First-principles data

Formula & Space group & Case & Method & Remark & Result \\
\hline
CaCu5-type LaNi5 & - & - & LAK & - & DOS within ~0.2 eV of EF 0.695 states/eV per atom; spin polarisation in the vicinity of the Fermi level -55.34 %; largest local spin magnetic moment μ_spin 0.609 Bohr magnetons \\
Fe5CoSe6 & No. 164 & +1.5% uniaxial strain along [11-20], other dimensions held & r2SCAN meta-GGA & doubtful: the cells may be in different spin or electronic states, so their differences needn't come from the stated change & net spin moment 1.39 μB/atom \\
Mg2CdZn2O5 & No. 44 & - & DFT (PBEsol) & - & Debye temperature ΘD from the average sound velocity 382.5 K \\
zinc-blende SnC & F-43m & - & PET-OMat-S (machine-learned potential) & - & GH 87.62 GPa; aggregate Young's modulus Y (VRH) 211.0 GPa; elastic stiffness c11 198.3 GPa; elastic stiffness c12 78.99 GPa; elastic stiffness c44 113.4 GPa; VRH Poisson's ratio 0.204 \\
InGaBSb3 & No. 8 & +1% uniaxial strain along [010] & PET-OMat-S (machine-learned potential) & - & V/N 27.7 A^3/atom \\
YScAlN3 & No. 107 & - & DFT (PBEsol) & without LO-TO splitting & top zone-centre optical mode 751 cm⁻¹ \\
ordered W0.5Mo0.5N & No. 9 & - & r2SCAN meta-GGA & - & V/N 10.1 A^3/atom \\
RuCo2NiSi8 & No. 65 & -1% biaxial strain in the (001) plane & DFT (PBE) & - & DOS within ~0.4 eV of EF 0.327 states/eV per atom \\
TaW & No. 10 & +0.5% uniaxial strain along [100] & PET-MAD-S 1.6 (machine-learned potential) & - & E(ε) − E(0) 0.267 meV/atom; stress along the uniaxial loading direction (positive for tension) 1.007 GPa \\
ScInYGaN4 & No. 10 & - & DFT (PBEsol) & - & GH 111.9 GPa; aggregate Young's modulus Y (VRH) 276.3 GPa \\
ZrSiS & No. 129 & - & PET-MAD-S 1.6 (machine-learned potential) & - & lowest optical-branch frequency at the BZ center (negative for an imaginary mode) 133.3 cm⁻¹ \\
Pt3Co2Ni & Cmmm & - & revPBE & doubtful: it includes the strain energy of another functional's geometry & ΔEf -0.06 eV atom⁻¹ \\